Simulation summary

Ag1 Al1 Ba1 Ge2 (I-4m2) was studied in r2SCAN+D3(BJ), where its density of states N(E) averaged over approximately EF ± 0.2 eV equals 0.263 states/eV per atom.

Within r2SCAN+D3(BJ), RaAl2Br6 (R3) is found to have a volumetric mass density of 3.798 g/cm3, an average nearest-neighbor distance of 2.473 Å, a lattice parameter a of 7.113 Å, a c-axis lattice parameter of 22.73 Å and an average of the 4 shortest interatomic distances from the Al site of 2.408 Å.

Within GGA-PBEsol, Cu2 Hg1 S1 Sn1 Te3 (Cm) is found to have a V/N of 27.1 Å³ per atom.

CaPtBN (P4/nmm) was studied in PET-OMAD-S (machine-learned potential), where its elastic stiffness constant C44 equals 58.00 GPa, its VRH Poisson's ratio equals 0.300, its isotropic aggregate VP equals 5.408 km/s, its transverse elastic wave velocity in the polycrystal equals 2.891 km/s and its θD from the mean sound velocity equals 405.7 K.

Bi4 Ir4 S1 Se3 (R3) was studied in PET-MAD-S 1.6 (machine-learned potential), where its formation energy equals -0.33 eV atom⁻¹.

Within AM05, Mg1 Se4 Te2 Zn5 (P31m) is found to have an average electron effective mass of 0.13 m0.

Within r²SCAN, O2 Pb1 (I4/m) (uniaxial strain ε = -1.5% along [110]) is found to have a lowest zone-centre optic mode frequency (negative when imaginary) of 47.41 cm⁻¹.

Within SCAN, MgY3S (Pm-3m) is found to have a density of states N(E) averaged over approximately EF ± 0.2 eV of 0.678 states/eV per atom.

Within GGA-PBEsol, Ba2 O6 Ta1 Zr1 (Fm-3m) is found to have a density of states N(E) averaged over approximately EF ± 0.2 eV of 0.190 states/eV per atom, a VRH shear modulus G of 91.74 GPa, an aggregate Young's modulus Y (VRH) of 234.8 GPa, an elastic stiffness constant C11 of 348.1 GPa, an elastic stiffness constant C12 of 91.98 GPa and an elastic stiffness constant C44 of 73.20 GPa.

Within r²SCAN, Nb1 Rh2 (Fd-3m) is found to have a density of states N(E) averaged over approximately EF ± 0.2 eV of 1.398 states/eV per atom.

Cd1 Hg1 Se2 Te4 Zn4 (P2) was studied in Stillinger-Weber (force field) (remark: doubtful: it relaxed to a cell whose proportions differ from the given one's by over 8%), where its V/N equals 26.4 Å³ per atom.

Be1 Hg1 S4 Zn2 (R3m) was studied in HSE, where its calculated energy band gap equals 2.03 eV.

S1 Si1 (Cmc21) (+3% (010) biaxial strain) was studied in rVV10 (remark: without LO-TO splitting), where its highest phonon wavenumber at q = 0 (without LO–TO splitting) equals 542 cm⁻¹.

Y6InSnC2 (Fm-3m) was studied in DFT-LDA, where its calculated energy band gap equals 0.00 eV.

Within MACE-MPA-0 (machine-learned potential), Mo1 Nb1 V2 (P4/mmm) is found to have a V/N of 15.2 Å³ per atom.

MgNi2As2 (Fmmm) was studied in GGA-PBEsol, where its calculated energy band gap equals 0.00 eV.